DFT results

Calculations on hexagonal Sc<sub>2</sub>ZnSnO<sub>6</sub> (P-6m2) with DFT (LDA) yield a calculated band-gap energy of 0.42 eV. Calculations on rhombohedral Sc<sub>2</sub>InGaO<sub>6</sub> (R3) (uniaxial strain ε = -1% along [0001]) with hybrid DFT (HSE06) yield a calculated band-gap energy of 5.01 eV.